Simulation summary

[MACE-MPA-0 (machine-learned potential)] Cu8Ru (#139): G_H = 52.38 GPa, Young's modulus (Voigt–Reuss–Hill average) = 140.2 GPa, single-crystal elastic constant C11 = 233.8 GPa, single-crystal elastic constant C12 = 77.51 GPa, single-crystal elastic constant C13 = 129.0 GPa, single-crystal elastic constant C33 = 166.7 GPa
[SevenNet-l3i5+D3(BJ) (machine-learned potential)] SnLaO2Br (#107): G_H = 20.58 GPa, Young's modulus (Voigt–Reuss–Hill average) = 51.18 GPa, single-crystal elastic constant C11 = 84.93 GPa, single-crystal elastic constant C12 = 48.35 GPa, single-crystal elastic constant C13 = 19.55 GPa, single-crystal elastic constant C33 = 26.12 GPa
[DFT (PBEsol)] SrHOI (#12): G_H = 8.31 GPa, Young's modulus (Voigt–Reuss–Hill average) = 22.43 GPa, Voigt-Reuss-Hill Poisson ratio ν_VRH = 0.350, isotropic aggregate V_P = 2.944 km/s, speed of sound (shear waves, polycrystal) = 1.414 km/s
[r2SCAN meta-GGA] ordered AgAlSe0.5S1.5 (#5): G_H = 19.45 GPa, Young's modulus (Voigt–Reuss–Hill average) = 53.21 GPa, Voigt-Reuss-Hill Poisson ratio ν_VRH = 0.368, isotropic aggregate V_P = 4.707 km/s, speed of sound (shear waves, polycrystal) = 2.150 km/s
[r2SCAN meta-GGA] PbCl2-type CdF2: G_H = 30.37 GPa, Young's modulus (Voigt–Reuss–Hill average) = 82.73 GPa, Voigt-Reuss-Hill Poisson ratio ν_VRH = 0.362, isotropic aggregate V_P = 4.512 km/s, speed of sound (shear waves, polycrystal) = 2.098 km/s, θ_D^el = 306.7 K; vs lab value: CdF2 (Fm-3m): Debye temperature = 328 K; CdF2 (fluorite, Fm-3m): shear modulus = 33.01 GPa (295 K, Hill average of single-crystal constants, ultrasonic pulse), Poisson's ratio = 0.358 (295 K, Hill average of single-crystal constants, ultrasonic pulse), longitudinal speed of sound = 4.838 km/s (295 K, Hill average of single-crystal constants, ultrasonic pulse), transverse speed of sound = 2.274 km/s (295 K, Hill average of single-crystal constants, ultrasonic pulse)
[PET-OMat-S (machine-learned potential)] In2Cu9Ge (#139), I4/mmm chemical order, 67% hetero-pairs: G_H = 30.76 GPa, Young's modulus (Voigt–Reuss–Hill average) = 84.48 GPa, frequency of the highest optical mode at Γ in the computed cell = 226.4 1/cm, E − E(P4/mmm ordering) = 11.28 meV/atom, Voigt-Reuss-Hill Poisson ratio ν_VRH = 0.373, isotropic aggregate V_P = 4.168 km/s
[rigid-ion Morse (force field)] SrCaSiO4 (Cmcm) (remark: doubtful: it relaxed to a cell whose proportions differ from the given one's by over 8%): G_H = 59.54 GPa, Young's modulus (Voigt–Reuss–Hill average) = 157.6 GPa, Voigt-Reuss-Hill Poisson ratio ν_VRH = 0.323, isotropic aggregate V_P = 7.170 km/s, speed of sound (shear waves, polycrystal) = 3.666 km/s, θ_D^el = 537.6 K
[SevenNet-0 (machine-learned potential)] Ni7PtCoFe3 (#47): G_H = 58.18 GPa, Young's modulus (Voigt–Reuss–Hill average) = 157.6 GPa, Voigt-Reuss-Hill Poisson ratio ν_VRH = 0.354, isotropic aggregate V_P = 5.061 km/s, speed of sound (shear waves, polycrystal) = 2.402 km/s, θ_D^el = 357.2 K
[SevenNet-0 (machine-learned potential)] Ti2FeSi2 (#127): G_H = 60.47 GPa, Young's modulus (Voigt–Reuss–Hill average) = 159.3 GPa, single-crystal elastic constant C11 = 190.3 GPa, single-crystal elastic constant C12 = 102.3 GPa, single-crystal elastic constant C13 = 127.0 GPa, single-crystal elastic constant C33 = 231.1 GPa
[PET-OMat-S (machine-learned potential)] Bi4La5Sb (#71): G_H = 23.28 GPa, Young's modulus (Voigt–Reuss–Hill average) = 59.92 GPa, Voigt-Reuss-Hill Poisson ratio ν_VRH = 0.287, isotropic aggregate V_P = 3.224 km/s, speed of sound (shear waves, polycrystal) = 1.762 km/s, θ_D^el = 176.2 K
[EAM (force field)] Pt3Fe (#166): G_H = 66.36 GPa, Young's modulus (Voigt–Reuss–Hill average) = 182.6 GPa, single-crystal elastic constant C11 = 369.6 GPa, single-crystal elastic constant C12 = 211.8 GPa, single-crystal elastic constant C13 = 180.3 GPa, single-crystal elastic constant C33 = 330.3 GPa
[SevenNet-l3i5 (machine-learned potential)] Pb4Ni (#152): G_H = 7.74 GPa, Young's modulus (Voigt–Reuss–Hill average) = 21.68 GPa, single-crystal elastic constant C11 = 44.67 GPa, single-crystal elastic constant C12 = 28.90 GPa, single-crystal elastic constant C13 = 30.93 GPa, single-crystal elastic constant C33 = 56.85 GPa